Simulation summary

Task: estimate the r²SCAN result for MnCoZn2 (space group I4/mmm, no. 139).
Answer: formation energy from the elements -0.15 eV per atom

Q: What does PBEsol give for a VRh2Pt(100) slab (space group Ama2, no. 40) (thickness t = 8.6 Å)?
A: The work function φ is 5.33 eV.